First-principles data

According to r²SCAN+rVV10, the reaction Ge-O + H2O → Ge-OH + H-O of one molecule with one Ge-O bond in vitreous GeO2 (molecule alongside, prior to cleavage of one 1.75 Å bond chosen for its low-lying saddle point, between the attacked Ge (bonded to 4 O) and the leaving O (bonded to 2 Ge, angle at O 126°)) (remark: a learned potential made the glass) has an atoms-in-molecules (AIM) charge on the Ge undergoing attack of 2.57 e, a q_Bader(leaving O) of -1.23 e, a Bader charge on the O atom of the molecule of -1.28 e and a QTAIM charge of the transferred H atom of 0.65 e.